1. reaction Ru(CH2CHCHCH2)(PhEt)* + O* → Ru(PhEt)* + CH2CHCHCH2O* on Ru(10-15) precovered with 5.9 O per nm², 1.69 nm² cell, PhEt: ethylbenzene: harmonic transition-state theory on RPBE//rev-vdW-DF2 (remark: the layer rearranges into a higher form than its reference, and a lower one may exist; the search may have missed a lower arrangement of the layer; only an estimate, as no saddle converged; may be too fast, as any rise to the separated fragments isn't counted) log10(kf/s⁻¹) at 200 °C, per site at unit coverages 8.1, log10(kf/s⁻¹) at 300 °C, per site at unit coverages 8.9, log10(kf/s⁻¹) at 400 °C, per site at unit coverages 9.5
2. elementary step Si2H6* → SiH3SiH2* + H* on tetragonal MoSi2(112) (Si termination) with PF3 pre-adsorbed at 4.0 per nm², 1.24 nm² cell: harmonic transition-state theory on optB88-vdW//rev-vdW-DF2 (remark: the same calculation in rev-vdW-DF2 missed its lab check on clean surfaces' barriers; the surface itself rearranges; the layer rearranges into a lower form than its reference; an adsorbed state may be short-lived; the layer has a lower arrangement that the search missed; counts from the reactant's rearranged layer; the top may be too high, as its layer is in a higher form than the reactant's; the search may have missed a lower arrangement of the layer) log10 of the forward rate constant in s⁻¹ at 200 °C 6.3, log10 of the forward rate constant in s⁻¹ at 300 °C 7.3, log10 of the forward rate constant in s⁻¹ at 400 °C 7.9
3. reaction MoCp(CO)2(NO)* → Mo(cyclo[CCHCHCHCH])(CO)2(NO)* + H* on Mo(321) precovered with 6.6 CO per nm², 1.67 nm² cell: harmonic transition-state theory on optB88-vdW//rev-vdW-DF2 (remark: the same calculation in rev-vdW-DF2 missed its lab check on clean surfaces' barriers; may be too fast, as any rise to the separated fragments isn't counted) log10 of the forward rate constant in s⁻¹ at 200 °C -4.9, log10 of the forward rate constant in s⁻¹ at 300 °C -1.9, log10 of the forward rate constant in s⁻¹ at 400 °C 0.3, log10 γ (reaction probability per gas-phase collision with the surface, no blocking by the layer, 300 °C) 0.0
4. reaction IrCp(CO)2* → IrCp(CO)* + CO* on Ir(111) precovered with 5.6 CO per nm², 1.61 nm² cell: harmonic transition-state theory on r2SCAN+rVV10//rev-vdW-DF2 (remark: the same calculation in rev-vdW-DF2 missed its lab check on clean surfaces' barriers; an adsorbate's ring lies on the surface, and has nearly left its metal; may be too fast, as any rise to the separated fragments isn't counted) log10 of the forward rate constant in s⁻¹ at 200 °C 10.3, log10 of the forward rate constant in s⁻¹ at 300 °C 10.7, log10 of the forward rate constant in s⁻¹ at 400 °C 11.0
5. CH3C(C)CH3* dissociation to CH3C(C)CH2* + H* on the RuAl(110) surface exposing both Al and Ru: harmonic transition-state theory on RPBE//rev-vdW-DF2 log10 of the forward rate constant in s⁻¹ at 200 °C 5.0, log10 of the forward rate constant in s⁻¹ at 300 °C 6.2, log10 of the forward rate constant in s⁻¹ at 400 °C 7.1, log10 of the backward rate constant in site⁻¹ s⁻¹ at 300 °C and unit coverages 4.6
6. reaction Ti(CH3)Cp2* → Ti(CH3)(Cp)* + (Cp)* on Si/Ti-terminated Ti5Si3(0001): harmonic transition-state theory on RPBE//rev-vdW-DF2 (remark: the program warned about an electronic state; an adsorbate's ring lies on the surface, and has nearly left its metal; an earlier saddle may be higher) log10 of the forward rate constant in s⁻¹ at 200 °C 7.2, log10 of the forward rate constant in s⁻¹ at 300 °C 8.2, log10 of the forward rate constant in s⁻¹ at 400 °C 8.9
7. PF* → F* + P* on Al-terminated NiAl(100): harmonic transition-state theory on r2SCAN+rVV10//rev-vdW-DF2 (remark: the same calculation in rev-vdW-DF2 missed its lab check on barriers; no saddle, as the path falls straight to the products) log10 of the forward rate constant in s⁻¹ at 200 °C 10.0, log10 of the forward rate constant in s⁻¹ at 300 °C 10.5, log10 of the forward rate constant in s⁻¹ at 400 °C 10.7, log10 of the backward rate constant in site⁻¹ s⁻¹ at 300 °C and unit coverages -7.3
8. Si3H8* → SiH3SiH2* + SiH3* step on a mixed Ni/Si-terminated NiSi(111) slab carrying 1.7 co-adsorbed CH2CHCH2 per nm², 1.16 nm² cell: harmonic transition-state theory on RPBE//rev-vdW-DF2 (remark: getting through the layer probably has a higher barrier; the saddle is mainly another motion than the bond's breaking; the reactant is unbound in this method, so this means little) log10 of the forward rate constant in s⁻¹ at 200 °C 3.5, log10 of the forward rate constant in s⁻¹ at 300 °C 4.7, log10 of the forward rate constant in s⁻¹ at 400 °C 5.6
9. elementary step AlH2(CH3)* → AlH2* + CH3* on the Al-terminated D0₂₃-ZrAl3(110) slab: harmonic transition-state theory on r2SCAN+rVV10//rev-vdW-DF2 (remark: the same calculation in rev-vdW-DF2 missed its lab check on barriers) log10 of the forward rate constant in s⁻¹ at 200 °C 6.7, log10 of the forward rate constant in s⁻¹ at 300 °C 7.7, log10 of the forward rate constant in s⁻¹ at 400 °C 8.5, log10 of the backward rate constant in site⁻¹ s⁻¹ at 300 °C and unit coverages 12.4, log10 of the fraction of gas-phase collisions with the surface that lead to reaction at 300 °C 0.0
10. surface reaction Al(CH3)F2_ads → Al(CH3)F_ads + F_ads on single-crystal Pt(111): harmonic transition-state theory on rev-vdW-DF2 (remark: this method missed its lab check on barriers; a bond is so stretched that an adsorbate may be little more than its pieces) log10 of the forward rate constant in s⁻¹ at 200 °C -2.6, log10 of the forward rate constant in s⁻¹ at 300 °C 0.3, log10 of the forward rate constant in s⁻¹ at 400 °C 2.1, log10 of the backward rate constant in site⁻¹ s⁻¹ at 300 °C and unit coverages 13.1
11. cyclo[CCCHCHCH]* → CCHCHCHC* on Rh(100): harmonic transition-state theory on rev-vdW-DF2 (remark: this method missed its lab check on barriers) log10 of the forward rate constant in s⁻¹ at 200 °C 4.8, log10 of the forward rate constant in s⁻¹ at 300 °C 6.5, log10 of the forward rate constant in s⁻¹ at 400 °C 7.7, log10 of the reverse rate constant in s⁻¹ at 300 °C -0.8
12. SiH3Cl* → SiH2Cl* + H* on Si-terminated IrSi(011) (b < a < c) with 19.1 Ir nm⁻² preadsorbed, 1.57 nm² cell: harmonic transition-state theory on r2SCAN+rVV10//rev-vdW-DF2 (remark: the same calculation in rev-vdW-DF2 missed its lab check on clean surfaces' barriers; it may split as it lands; the saddle is mainly another motion than the bond's breaking) log10 of the forward rate constant in s⁻¹ at 200 °C 10.9, log10 of the forward rate constant in s⁻¹ at 300 °C 11.1, log10 of the forward rate constant in s⁻¹ at 400 °C 11.2
13. CNH2* dissociation to CNH* + H* on the CoSi2(110) surface exposing both Co and Si: harmonic transition-state theory on RPBE//rev-vdW-DF2 log10 of the forward rate constant in s⁻¹ at 200 °C 2.0, log10 of the forward rate constant in s⁻¹ at 300 °C 3.9, log10 of the forward rate constant in s⁻¹ at 400 °C 5.2, log10 of the backward rate constant in site⁻¹ s⁻¹ at 300 °C and unit coverages 2.4
14. dissociation of Al(Me-amd)(CH3)* into Al(CH3)* and Me-amd* on Ni2Al3(10-11) with Al termination, Me-amd: N,N'-dimethylacetamidinate: harmonic transition-state theory on optB88-vdW//rev-vdW-DF2 (remark: the same calculation in rev-vdW-DF2 missed its lab check on barriers) log10 of the forward rate constant in s⁻¹ at 200 °C 4.6, log10 of the forward rate constant in s⁻¹ at 300 °C 6.3, log10 of the forward rate constant in s⁻¹ at 400 °C 7.4, log10 of the backward rate constant in site⁻¹ s⁻¹ at 300 °C and unit coverages 5.3
15. reaction AlCl3* → AlCl2* + Cl* on Al-terminated θ-CuAl2(001) precovered with 2.2 hfac per nm², 1.83 nm² cell, hfac: hexafluoroacetylacetonate: harmonic transition-state theory on RPBE//rev-vdW-DF2 (remark: the layer rearranges into a lower form than its reference; the surface itself rearranges; counts from the reactant's rearranged layer; the search may have missed a lower arrangement of the layer; may be too fast, as any rise to the separated fragments isn't counted; the reactant is unbound in this method, so this means little) log10 of the forward rate constant in s⁻¹ at 200 °C 7.3, log10 of the forward rate constant in s⁻¹ at 300 °C 8.2, log10 of the forward rate constant in s⁻¹ at 400 °C 8.9
16. reaction Ni(CH2CHCH2)(Cp)* → Ni(Cp)* + CH2CHCH2* on Ni-terminated δ-Ni2Si(100) (axes b < a < c): harmonic transition-state theory on rev-vdW-DF2 (remark: this method missed its lab check on barriers; an adsorbate's ring lies on the surface, and has nearly left its metal; the saddle is mainly another motion than the bond's breaking) log10 of the forward rate constant in s⁻¹ at 200 °C 11.0, log10 of the forward rate constant in s⁻¹ at 300 °C 11.3, log10 of the forward rate constant in s⁻¹ at 400 °C 11.6